Calculated properties

Within DFT-r2SCAN, a (112)-oriented SmZn2Al2 surface (I4/mmm) (top layer Zn, then SmAl2) is found to have an outward displacement of the outermost Zn atoms relative to the slab centre of -0.09 Å. a (100)-oriented SrYScTe4 surface (P2/m) (top layer half a plane of Sc, then Te) was studied in r2SCAN+rVV10, where its outward displacement of the outermost Sc atoms relative to the slab centre equals -0.63 Å.